With r2SCAN+rVV10, we obtain for TiBF in Cmcm a formation energy of -1.93 eV/atom.

Calculations on Rb3Lu2As3O12 in P-1 with DFT-r2SCAN yield a magnetic moment of 0.00 μB/atom.

Calculations on GaYI in P-3m1 with r2SCAN+rVV10 yield a density of 5.52 g/cm³, a cohesive energy of 4.17 eV/atom and a states at Fermi level of 0.209 per eV per atom.

Calculations on Ti2SiC in P6_3/mmc with DFT-r2SCAN yield a resistivity at 300 K of 17.6 μΩ cm.